Calculated properties

crystal	symmetry	system	method	remark	result
Mo2Ti3WC6	C2/m	(1 0 0) face, 13.7 Å thick film	HSE06 hybrid DFT	-	density of states within about 0.2 eV of the Fermi level 0.296 states/eV per atom
AlCrTaC	P-6m2	-	r²SCAN+rVV10	-	density of states within about 0.2 eV of the Fermi level 0.392 states/eV per atom; spin polarisation near the Fermi level 25.68 %; largest spin moment on one atom 1.858 μB
TiNi5Cu2	I4/mmm	(100) surface, 5.4 Å film	HSE06 hybrid DFT	-	density of states within about 0.2 eV of the Fermi level 0.382 states/eV per atom
SnRh	P63/mmc	(11-20) face, 7.8 Å thick film	r2SCAN meta-GGA	-	density of states within about 0.2 eV of the Fermi level 0.355 states/eV per atom
BiZrSc	P4/nmm	(0 0 1) face, 7.9 Å thick film	r2SCAN meta-GGA	-	density of states within about 0.2 eV of the Fermi level 0.736 states/eV per atom
TiNbO4	-	(110) film, about 7 Å thick ({100} on the underlying tetragonal axes), with S for the outermost O	r2SCAN meta-GGA	-	density of states within about 0.2 eV of the Fermi level 0.368 states/eV per atom
CaRhGa3	I4mm	(100) surface, 8.4 Å film	r²SCAN+rVV10	-	density of states within about 0.2 eV of the Fermi level 0.514 states/eV per atom
Ti3MoIr2	Cmmm	(100) surface, 4.4 Å film	SG4	-	density of states within about 0.2 eV of the Fermi level 0.964 states/eV per atom
Ti2TaZn6	P6/mmm	(10-10) surface, 12.6 Å film	HSEsol	-	density of states within about 0.2 eV of the Fermi level 0.581 states/eV per atom
Mn2GeO4	Pbam	(0 1 0) face, 4.6 Å thick film	DFT (PBEsol)	not the ground state	density of states within about 0.2 eV of the Fermi level 0.382 states/eV per atom; spin polarisation near the Fermi level 40.44 %
ScYSe2	P-3m1	-	MS-PBEl	-	density of states within about 0.2 eV of the Fermi level 0.624 states/eV per atom; mean Fermi velocity 3.889 10⁵ m/s
Cu4Ni3Hf2	C2/m	(0 0 1) face, 18.1 Å thick film	r²SCAN+rVV10	-	density of states within about 0.2 eV of the Fermi level 0.489 states/eV per atom